Simulation summary

Within DFT-PBE, a freestanding sheet of MoSSe (parallel bilayer, Se-on-S stacking) (remark: doubtful) is found to have a VBM depth below vacuum of 6.01 eV. Within PW91, KLaRu2O6 [P4/mmm, no. 123] (remark: doubtful) is found to have a total magnetic moment per atom of 0.04 μB/atom. Cd4S2TeSe [P-4m2] (1 + 1 superlattice) was studied in PET-MAD-S 1.6 (machine-learned potential), where its Voigt–Reuss–Hill shear modulus equals 16.01 GPa, its VRH-averaged elastic modulus E equals 43.44 GPa, its C11 equals 77.83 GPa, its C12 equals 30.33 GPa, its C13 equals 44.06 GPa and its C33 equals 61.06 GPa. Within rev-vdW-DF2, a freestanding sheet of Bi2Te3 (remark: doubtful: it includes the strain energy of another functional's geometry) is found to have a ΔEf of -0.17 eV/atom. MnFe2Co [P-6m2, no. 187] was studied in DFT-PBE (remark: doubtful), where its lattice constant a equals 2.485 Å, its c-axis length equals 7.992 Å, its crystallographic density Dx equals 8.765 g/cc, its average nearest-neighbour interatomic distance equals 2.446 Å and its average bond length from Mn to its 12 closest atoms equals 2.459 Å. Within PET-OMat-S+D3(BJ) (machine-learned potential), a sheet of GeSSe (two layers, turned 180°, S over Se) is found to have a binding energy per unit area between the two layers of 0.213 J m-2. Within GLLB-SC, GaBiSb2Se6 [P1] (1 + 1 superlattice) is found to have a calculated VBM–CBM gap of 2.17 eV. Within HSE06@PBE, Mo4SeTe7 [Pm, no. 6] is found to have a calculated VBM–CBM gap of 1.09 eV.